crystal; space group; functional; V/N [A^3/atom]
Mo₃Nb₃SiGe; R3, no. 146; r2SCAN+rVV10; 15.6